## (V_N + 2H) defect near the interface of Si$_3$N$_4$ on the polar surfaces of Al$_{0.25}$Ga$_{0.75}$N, amorphous Si$_3$N$_4$ on Al$_{0.25}$Ga$_{0.75}$N(0001) (metal polarity), interface 1, 1.2 Å into the Si$_3$N$_4$
HSE06 results
remark: one site in one model; not checked against measurements
binding energy (positive if bound) relative to 2 separate atoms of interstitial H 5.7 Å into the amorphous Si3N4 (Fermi level at mid-gap of Al0.25Ga0.75N): 0.34 eV